Simulation summary

Calculations on the (103) surface plane of CuV2 (Immm) with r2SCAN meta-GGA yield a surface energy σ of 2.13 J/m^2.
Calculations on the (012) surface of Bi4Se3S3 (Pmc21) with r2SCAN+D4 yield a surface energy σ of 0.36 J/m^2.
With r2SCAN+rVV10, we obtain for the (100) surface plane of Hg8ReTe12Zn3 (P1) a surface energy σ of 0.38 J/m^2.
Calculations on the (116) surface of Sr2Pd3Sb2As (Immm) with r2SCAN meta-GGA yield a surface energy σ of 0.75 J/m^2.
With r2SCAN meta-GGA, we obtain for the (110) surface plane of CePd2Sn3 (Pbcm) a surface energy σ of 0.86 J/m^2.
With r2SCAN meta-GGA, we obtain for the (211) surface plane of In2Se2Te (I41md) a surface energy σ of 0.41 J/m^2.
With r2SCAN meta-GGA, we obtain for the (11-1) surface plane of CuIrMg2O6 (P1) (remark: may be polar) a surface energy σ of 1.17 J/m^2.
With r2SCAN meta-GGA, we obtain for the (010) surface plane of AgGaHgS3 (Cm) a surface energy σ of 0.27 J/m^2.
With r2SCAN+rVV10, we obtain for the (105) surface plane of Bi3GaPbZn (Imm2) a surface energy σ of 0.45 J/m^2.
Calculations on the (001) surface of La2SbN (P4/nmm) with r2SCAN meta-GGA yield a surface energy σ of 0.35 J/m^2.
Calculations on the (311) surface plane of NV3Zn3 (Fd-3m) with r2SCAN meta-GGA yield a surface energy σ of 2.10 J/m^2.
With r2SCAN meta-GGA, we obtain for the (010) surface plane of Ir3Si5Zr2 (Ibam) a surface energy σ of 1.68 J/m^2.
Calculations on the (104) surface of CeRh2GeSi (I4mm) with r2SCAN meta-GGA yield a surface energy σ of 1.42 J/m^2.
With r2SCAN+rVV10, we obtain for the (103) surface plane of S2SiY3 (Immm) a surface energy σ of 0.91 J/m^2.
With r2SCAN meta-GGA, we obtain for the (111) surface plane of Co2SnTi (P4/mmm) a surface energy σ of 1.62 J/m^2.
Calculations on the (112) surface plane of Br40CaHg7Tl24 (I-4m2) with r2SCAN meta-GGA yield a surface energy σ of 0.13 J/m^2.
With r2SCAN meta-GGA, we obtain for the (21-31) surface plane of GeSc2Zn16 (R3m) a surface energy σ of 1.11 J/m^2.
With r2SCAN+rVV10, we obtain for the (210) surface of Nb5GaSn2 (I4/mcm) a surface energy σ of 2.31 J/m^2.
With r2SCAN meta-GGA, we obtain for the (331) surface plane of cubic Laves phase GdNi2 a surface energy σ of 1.54 J/m^2.
With r2SCAN meta-GGA, we obtain for the (10-1) surface plane of IrN36W17Zn18 (P1) a surface energy σ of 1.77 J/m^2.
Calculations on the (120) surface plane of Bi2WO6 (bismuth tungsten oxide) (Aea2) with r2SCAN meta-GGA (remark: perhaps lowered by a distortion) yield a surface energy σ of 0.68 J/m^2.
Calculations on the (012) surface plane of GeNbRh (Pnma) with r2SCAN+rVV10 yield a surface energy σ of 2.53 J/m^2.
Calculations on the (11-22) surface of CaAgGe (P-62m) with r2SCAN meta-GGA yield a surface energy σ of 0.94 J/m^2.
Calculations on the (103) surface plane of As4BeCdGe2 (I-4) with r2SCAN+rVV10 (remark: may be polar) yield a surface energy σ of 0.86 J/m^2.
Calculations on the (001) surface plane of C3Ti2V2 (C2/m) with r2SCAN+rVV10 yield a surface energy σ of 2.82 J/m^2.
Calculations on the (30-32) surface plane of beta-AlCaF6Na with r2SCAN meta-GGA yield a surface energy σ of 0.68 J/m^2.
Calculations on the (100) surface of Gd2SiO5 (P21/c) with r2SCAN meta-GGA yield a surface energy σ of 0.85 J/m^2.
Calculations on the (01-12) surface plane of BaCa18O27Sr8 (R-3m) with r2SCAN meta-GGA yield a surface energy σ of 0.65 J/m^2.
With r2SCAN+rVV10, we obtain for the (010) surface of NbW (Cmmm) a surface energy σ of 3.17 J/m^2.
Calculations on the (110) surface of FeB-type MnB (Pnma) with r2SCAN meta-GGA yield a surface energy σ of 2.82 J/m^2.
With r2SCAN meta-GGA, we obtain for the (100) surface plane of Nb6RuZn (P4/mmm) a surface energy σ of 2.17 J/m^2.
Calculations on the (21-31) surface of Y6MoO12 (R-3) with r2SCAN+rVV10 yield a surface energy σ of 1.14 J/m^2.